Simulation summary

## [NiCl₃(H₂O)₃]⁻ in aqueous solution, octahedral triplet, two unpaired electrons
ωB97M-V/SMD//B3LYP-D4 with no outer waters results
lowest Wiberg index of any nickel–chlorine bond: 0.25
greatest Wiberg index W(Ni–Cl): 0.26
Ni–O(water) Wiberg bond order: 0.13

## amorphous phase of In-Ga-Zn-O with 1:4:1 cation stoichiometry, Ga atom (neighbours O at 1.88, 1.92, 1.93 and 2.32 Å; H at 1.53 Å; nearest metal Ga at 3.08 Å; 1.53 Å from the defect) at an O vacancy holding one H (charge -1; as H on metal; the missing O was bonded to 1 In and 2 Ga; nearest metals Ga at 1.7 Å, In at 1.8 Å, Ga at 2.3 Å, Ga at 3.2 Å and Ga at 3.3 Å)
DFT-r2SCAN results
remark: not checked against measurements; a learned potential made the glass; metals trap two of the electrons, and in HSE06 such forms are almost never as stable as charge +1; without the cell's charged background, about 0.2 eV higher per unit of positive charge; with the core hole its sign may differ
initial-state contribution to the Ga 1s binding energy shift from the average over Ga atoms in the defect-free film: -0.32 eV
ΔE_B(Ga 1s, initial state) with respect to the same site in the defect-free cell: -0.29 eV

## the (30-32) twin boundary in WC-type MoP
PBEsol + Landauer transport results
remark: the same calculation in r2SCAN missed its lab check on pure metals' clean boundaries; its magnetic state is unsure
spin-up specific resistance: 4.93 fΩ m²
specific resistance of the spin-down channel: 4.93 fΩ m²

## freestanding (001)-oriented rutile GeO₂ (P42/mnm) film 7 cation layers thick, bare surfaces
HSE06 on r2SCAN+rVV10 geometries results
remark: not checked against measurements; the k-mesh can miss a band edge
bulk-referenced electron affinity (average of the two surfaces): 4.35 eV

## amorphous phase of In-Ga-Zn-O with 1:3:2 cation stoichiometry, O atom (bonded to 2 Ga and 2 Zn; 3.57 Å from the defect) at an O vacancy (charge +2; the missing O was bonded to 2 In and 1 Ga; nearest metals Ga at 2.0 Å, Ga at 2.4 Å, In at 2.4 Å, In at 3.0 Å and Ga at 3.0 Å)
DFT-r2SCAN results
remark: not checked against measurements; a learned potential made the glass; includes a lasting rearrangement of the glass; without the cell's charged background, about 0.2 eV higher per unit of positive charge; with the core hole its sign may differ
initial-state contribution to the O 1s binding energy shift from the average over O atoms in the defect-free film: 1.25 eV
ΔE_B(O 1s, initial state) with respect to the same site in the defect-free cell: 0.57 eV

## InMo6S8 (R-3), r2SCAN structure
r2SCAN + Boltzmann transport with a constant mean free path results
remark: not checked against measurements
transverse ordinary magnetoresistance Δρ/ρ_0 (three-axis mean, B × mean free path = 100 T·nm): 1.3 %
transverse ordinary magnetoresistance Δρ/ρ_0 (three-axis mean, B × mean free path = 1000 T·nm): 44 %
relative resistivity change from orbital motion in a longitudinal magnetic field, averaged over three axes at Bℓ = 100 T nm: 0.79 %
relative resistivity change from orbital motion in a longitudinal magnetic field, averaged over three axes at Bℓ = 1000 T nm: 17 %

## α-quartz SiO₂ (No. 154), F-P pair (F_{O}–P_{Si}), charge 0, atom: O with 1 P at 1.60 Å and 1 Si at 1.61 Å, 1.5 Å from the defect
DFT-r2SCAN results
ground-state Bader charge of O: -1.57 e
Bader charge difference Δq of O (defective minus pristine crystal): 0.05 e

## one Li atom on free-standing monolayer 1T-TiS2 with two S vacancies, one in each face and as close as they can be
HSE06+rVV10 on r2SCAN+rVV10 geometries results
remark: not checked against measurements; the empty opening is metastable; assumes that the spin changes freely
trans-sheet penetration energy barrier measured from the as-landed position: 1.51 eV

## Sc-substituted wurtzite AlN (41.7% cation-site substitution), (0001) thin film under +3% biaxial strain, one quasirandom Al₂₈Sc₂₀N₄₈ supercell
DFT-r2SCAN results
remark: not checked against measurements
piezoelectrically stiffened longitudinal sound velocity along the c axis: 7.98 km s⁻¹

## B2 MgPd, geometry optimized at the r²SCAN level
r2SCAN + spin-orbit coupling + Boltzmann transport with a constant mean free path results
remark: the same calculation in r2SCAN missed its lab check; the lattice has imaginary phonons at 295 K in one or more functionals
ordinary low-field Hall coefficient R_H at 295 K (negative for electrons): -0.629 ×10⁻¹⁰ m³/C

## wurtzite Al0.67Sc0.33N with Ca on 2.08% of the cation sites and O on 2.08% of the anion sites, stress-free, one quasi-random Al31Sc16CaN47O cell, lowest unconstrained path found for polarization reversal in 48 formula units
DFT-PBEsol results
remark: not checked against measurements
energy barrier for polarization reversal: 61.2 meV per formula unit

## low-density non-crystalline InGaZnO₄ (mass density 5.53 g/cm³), O atom (bonded to 2 In and 1 Zn; 2.76 Å from the defect) at an O vacancy holding one H (charge -1; as H on metal; the missing O was bonded to 2 In and 1 Zn; nearest metals In at 2.0 Å, In at 2.1 Å, Zn at 2.7 Å, Zn at 3.5 Å and In at 3.6 Å)
LAK on r2SCAN geometries results
remark: such values missed their lab check; a learned potential made the glass; it may ionize in a larger cell; metals trap two of the electrons, and in HSE06 such forms are almost never as stable as charge +1
¹⁷O quadrupole coupling constant (C_Q): 4.15 MHz

## amorphous phase of In-Ga-Zn-O with 4:2:3 cation stoichiometry, O atom (bonded to 2 In, 1 Ga and 1 Zn; 2.79 Å from the defect) at an O vacancy holding two H (charge 0; as two H on metals; the missing O was bonded to 4 In; nearest metals In at 2.1 Å, In at 2.2 Å, In at 2.6 Å, In at 2.6 Å and In at 3.3 Å)
DFT-r2SCAN results
remark: not checked against measurements; a learned potential made the glass; with the core hole its sign may differ
initial-state contribution to the O 1s binding energy shift from the average over O atoms in the defect-free film: 0.12 eV
ΔE_B(O 1s, initial state) with respect to the same site in the defect-free cell: 0.26 eV

## 4H-SiC (P63mc), W on Si's site, 4H polytype, quasi-cubic (k) Si site, neutral, 2 unpaired electrons, 1e20 defects/cm³
PBEsol (partly with r2SCAN force constants) + T-matrix and Boltzmann transport results
remark: the same calculation in r2SCAN missed its lab check; leaves out scattering by the defect's spin or reorientation; from a small supercell, whose images affect the defect strongly
phonon thermal conductivity normal to the c-axis at 300 K: 131 W/(m K)
c-axis lattice thermal conductivity κ_L at 300 K: 113 W/(m K)

## NH₃(a) → NH₂(a) + H(a) on the Mo(110) surface with a preadsorbed oxygen density of 10.7 atoms/nm², surface cell area 1.12 nm²
harmonic transition-state theory on optB88-vdW//rev-vdW-DF2 results
remark: the same calculation in rev-vdW-DF2 missed its lab check on clean surfaces' barriers; the layer rearranges into a lower form than its reference; the layer has a lower arrangement that the search missed; the barrier may be too high, as the path starts above the reactants' lowest state
log10(k_rev/s⁻¹) at 300 °C, per site at unit coverages: 0.2

## (Ca, Ti)-codoped w-GaN with Ca on 16.7% and Ti on 16.7% of cation sites, stress-free, Ga₃₂Ca₈Ti₈N₄₈ SQS supercell, one configuration
r2SCAN+rVV10 results
mean Z* of N normal to the c axis: -2.79 e
mean Z*_∥(N), parallel to c: -2.90 e

## isolated Al atom dissolved in low-density a-SiO₂, E_F at midgap
PBEsol on r2SCAN geometries results
remark: not checked against measurements; the glass is a bond-switching model; a higher charge may be more stable
ground-state charge state: 1 e

## near-interface Ge dangling bond with two O and one Ge back-bonds at GeO₂ on Ge(001) (model 2), distance from interface 1 into the amorphous GeO₂: 1.2 Å
DFT-HSE06 results
remark: one site in one model; a metastable level; this method missed its lab check
ε(+1/0) − E_VBM, Ge: 0.62 eV
ε(0/-1) − E_VBM, Ge: 0.38 eV

## YF3(010), reaction Y(acac)3* → Y vacancy + Y(acac)3(g) at a top Y atom (originally bonded to 8 F), 1.66 nm² cell
rev-vdW-DF2//r2SCAN+rVV10 results
remark: not checked against measurements; a state may be metastable
etch product desorption energy: 3.61 eV

## CHF₃ on mono-Cl-terminated Ge(100)-(2×1), both dimer atoms carrying one Cl each, 0.78 intact molecules per nm²
r2SCAN+rVV10 results
remark: not checked against measurements
adsorption energy, negative when adsorption is favourable: -0.20 eV

## amorphous In-Ga oxide (In:Ga = 1:2), In atom (bonded to 5 O; 3.93 Å from the defect) at an O vacancy (charge +2; the missing O was bonded to 1 In and 2 Ga; nearest metals Ga at 2.1 Å, In at 2.1 Å, Ga at 2.2 Å, Ga at 2.6 Å and Ga at 3.4 Å)
DFT-r2SCAN results
remark: such values missed their lab check, which had only other elements; a learned potential made the glass; includes a lasting rearrangement of the glass
C_Q (e²qQ/h) of ¹¹⁵In: -215 MHz
quadrupolar asymmetry: 0.66

## Sc2Ni2In (P4/mbm), r2SCAN structure
DFT-PBEsol results
ρλ along the a axis at constant λ: 22.1 ×10⁻¹⁶ Ω m²
c-axis ρ₀λ figure of merit in the constant-mean-free-path approximation: 11.2 ×10⁻¹⁶ Ω m²
product of bulk resistivity and electron mean free path ρ_0λ (constant λ, conductivity averaged over directions): 16.7 ×10⁻¹⁶ Ω m²

## zinc-blende InP (F-43m), W on In's site, charge +1, 2 unpaired electrons, no free-carrier scattering, 1e20 defects/cm³
r2SCAN + T-matrix and Boltzmann transport results
remark: this method missed its lab check on dopants that give free carriers; the defect's scattering is probably a little low; leaves out scattering by the defect's spin or reorientation
drop in κ_lat at T = 300 K: 46 %
excess thermal resistivity at 300 K: 13 m K/kW

## CH₃C(CH)OH_ads on rhodium (211)
r2SCAN+rVV10//rev-vdW-DF2 results
remark: the same calculation in rev-vdW-DF2 missed its lab check; the slab's lower magnetic state isn't used
formation energy (gas-phase references: CH₄, H₂O, H₂): 2.27 eV